HSE06 at r2SCAN's lattice predicts that the N(O)–V(O) complex in hexagonal La2O3 (charge 0, at a 4-fold site of O and a 6-fold site of O, Cs symmetry) has an average N–La bond length over 3 bonds to the defect N of 2.338 angstrom.